DFT results

When Si on Ga's site next to interstitial N in wurtzite GaN [P63mc] (charge +1, spin 1/2, about Cs symmetry, nucleus: Ga with 4 N at 1.93 to 1.95 Å, 4.55 Å from the atom with the most spin, mean of 2 alike) is calculated with r²SCAN on HSE06 geometries, the quadrupole coupling eQVzz/h of ⁶⁹Ga is -5.50 MHz and the net spin on the atom (in its Voronoi cell) is 0.003 electrons.